Simulation summary

reaction HfFCl3(g) + e⁻ → HfCl3(g) + F⁻(g) by r2SCAN-D4//ωB97X-D3(BJ) (remark: not checked against measurements) → 0 K thermochemical threshold energy 3.58 eV
gas-phase dissociative ionization e⁻ + Si(OEt) → Si + OEt⁺ (rearranged) + 2 e⁻ by ωB97M-V//ωB97X-D3(BJ) (remark: not checked against measurements) → 0 K thermochemical threshold energy 10.81 eV
ZrI⁻ formation by electron attachment to gas-phase ZrOI with loss of a neutral oxygen atom by r2SCAN-D4//ωB97X-D3(BJ) (remark: not checked against measurements) → 0 K thermochemical threshold energy 6.82 eV
gas-phase dissociative ionization e⁻ + GeH2(OMe2) → GeH(OMe2) + H⁺ + 2 e⁻ by CCSD(T)//ωB97X-D3(BJ) (remark: not checked against measurements) → 0 K thermochemical threshold energy 16.63 eV
gas-phase ion-pair formation e⁻ + HfCpCl → HfCp⁺ + Cl⁻ + e⁻ by ωB97M-V//ωB97X-D3(BJ) (remark: not checked against measurements; a ground state's spin is unsure; spin-contaminated) → 0 K thermochemical threshold energy 7.89 eV
the gas-phase dissociative electron attachment e⁻ + BEt2Cl → BEtCl + C2H5⁻ by B2GP-PLYP-D3(BJ)//ωB97X-D3(BJ) (remark: not checked against measurements) → 0 K thermochemical threshold energy 4.57 eV
gas-phase dissociative electron attachment e⁻ + AlMe2(dmae) → AlMe(dmae) + CH3⁻, dmae: 2-dimethylaminoethoxo by B2GP-PLYP-D3(BJ)//ωB97X-D3(BJ) (remark: not checked against measurements) → 0 K thermochemical threshold energy 3.69 eV
the gas-phase dissociative electron attachment e⁻ + AlH(NH3) → Al(NH3)⁻ (as loosely held pieces) + H by ωB97M-V//ωB97X-D3(BJ) (remark: not checked against measurements) → 0 K thermochemical threshold energy 3.10 eV
gas-phase dissociative electron attachment e⁻ + PH2(OMe) → PH(OMe) + H⁻ by ωB97M-V//ωB97X-D3(BJ) (remark: not checked against measurements) → 0 K thermochemical threshold energy 2.55 eV
gas-phase dissociative electron attachment e⁻ + SiHMe2 → SiHMe + CH3⁻ by B2GP-PLYP-D3(BJ)//ωB97X-D3(BJ) (remark: not checked against measurements) → 0 K thermochemical threshold energy 2.80 eV
NO⁻ formation by electron attachment to gas-phase ClNO with loss of a neutral chlorine atom by ωB97M-V//ωB97X-D3(BJ) (remark: not checked against measurements) → 0 K thermochemical threshold energy 1.43 eV
gas-phase dissociative ionization e⁻ + Ge(NHMe)(NEtMe) → Ge(NHMe)⁺ + NEtMe + 2 e⁻ by PBE0-D3(BJ)//ωB97X-D3(BJ) (remark: not checked against measurements) → 0 K thermochemical threshold energy 9.61 eV
gas-phase dissociative electron attachment e⁻ + AlMe2(O2CH) → AlMe(O2CH)⁻ (rearranged) + CH3 by r2SCAN-D4//ωB97X-D3(BJ) (remark: not checked against measurements) → 0 K thermochemical threshold energy 2.51 eV
the gas-phase dissociative electron attachment e⁻ + SiFBrI2 → SiFI2⁻ + Br by PBE0-D3(BJ)//ωB97X-D3(BJ) (remark: not checked against measurements) → 0 K thermochemical threshold energy 0.73 eV
the gas-phase dissociative ionization e⁻ + BCl(NEtMe) → BCl + NEtMe⁺ (rearranged) + 2 e⁻ by ωB97M-V//ωB97X-D3(BJ) (remark: not checked against measurements) → 0 K thermochemical threshold energy 8.71 eV
CHClBr⁻ formation by electron attachment to gas-phase CH2ClBr with loss of a neutral hydrogen atom by ωB97M-V//ωB97X-D3(BJ) (remark: not checked against measurements) → 0 K thermochemical threshold energy 2.55 eV
gas-phase EI fragmentation pathway GeF(OH) + e⁻ → Ge(OH) + F⁺ + 2e⁻ by ωB97M-V//ωB97X-D3(BJ) (remark: not checked against measurements) → 0 K thermochemical threshold energy 23.10 eV
the gas-phase dissociative ionization e⁻ + B(CH2Ph)Cl2 → BCl2⁺ + CH2Ph + 2 e⁻ by PBE0-D3(BJ)//ωB97X-D3(BJ) (remark: not checked against measurements) → 0 K thermochemical threshold energy 11.25 eV
dissociative ionization of gaseous Sn(SiH3)2 by electron impact to give Sn(SiH3) + SiH3⁺ + 2 e⁻ by B2GP-PLYP-D3(BJ)//ωB97X-D3(BJ) (remark: not checked against measurements) → 0 K thermochemical threshold energy 10.25 eV
gas-phase dissociative ionization e⁻ + SiMeCl3 → SiCl3 + CH3⁺ + 2 e⁻ by r2SCAN-D4//ωB97X-D3(BJ) (remark: not checked against measurements) → 0 K thermochemical threshold energy 13.82 eV
gas-phase reaction e + Pt(OAc) → Pt⁺ + OAc + 2e by r2SCAN-D4//ωB97X-D3(BJ) (remark: not checked against measurements; includes a large, rough spin-orbit shift) → 0 K thermochemical threshold energy 12.10 eV
gas-phase ion-pair formation e⁻ + Ti(OMe) → Ti⁺ + OCH3⁻ + e⁻ by ωB97M-V//ωB97X-D3(BJ) (remark: not checked against measurements; unsure, as CCSD(T) disagrees; a ground state's spin is unsure) → 0 K thermochemical threshold energy 8.94 eV
GeHBr⁻ formation by electron attachment to gas-phase GeHBr2 with loss of a neutral bromine atom by r2SCAN-D4//ωB97X-D3(BJ) (remark: not checked against measurements) → 0 K thermochemical threshold energy 0.75 eV
gas-phase dissociative ionization e⁻ + InMe(NMe2)2 → In(NMe2)2 + CH3⁺ + 2 e⁻ by PBE0-D3(BJ)//ωB97X-D3(BJ) (remark: not checked against measurements) → 0 K thermochemical threshold energy 12.52 eV
the gas-phase dissociative ionization e⁻ + Se(SiMe3)F → SeF⁺ + SiMe3 + 2 e⁻ by CCSD(T)//ωB97X-D3(BJ) (remark: not checked against measurements) → 0 K thermochemical threshold energy 13.12 eV
dissociative electron capture by gaseous RhCl(CO)2 to form the RhCl(CO)⁻ anion and neutral CO by r2SCAN-D4//ωB97X-D3(BJ) (remark: not checked against measurements) → 0 K thermochemical threshold energy -0.57 eV
gas-phase dissociative electron attachment e⁻ + Si(OMe) → Si⁻ + OCH3 by B2GP-PLYP-D3(BJ)//ωB97X-D3(BJ) (remark: not checked against measurements) → 0 K thermochemical threshold energy 3.29 eV
the gas-phase dissociative ionization e⁻ + GeCl3(NHMe) → GeCl2(NHMe) + Cl⁺ + 2 e⁻ by ωB97M-V//ωB97X-D3(BJ) (remark: not checked against measurements) → 0 K thermochemical threshold energy 16.82 eV
gas-phase electron-impact dissociative ionization e + CFClI → CFI⁺ + Cl + 2e by r2SCAN-D4//ωB97X-D3(BJ) (remark: not checked against measurements) → 0 K thermochemical threshold energy 12.04 eV
gas-phase ion-pair formation e⁻ + Co(NH2)(chd) → Co(chd)⁺ + NH2⁻ + e⁻, chd: 1,3-cyclohexadiene by r2SCAN-D4//ωB97X-D3(BJ) (remark: not checked against measurements; a ground state's spin is unsure) → 0 K thermochemical threshold energy 8.97 eV
gas-phase dissociative ionization e⁻ + Al(tBu)3 → Al(tBu)2⁺ + tBu + 2 e⁻ by PBE0-D3(BJ)//ωB97X-D3(BJ) (remark: not checked against measurements) → 0 K thermochemical threshold energy 8.46 eV
gas-phase dissociative ionization e⁻ + Mo(C2Me2)(CO)4 → Mo(CO)4 + MeC≡CMe⁺ + 2 e⁻, C2Me2: 2-butyne by B2GP-PLYP-D3(BJ)//ωB97X-D3(BJ) (remark: not checked against measurements) → 0 K thermochemical threshold energy 11.20 eV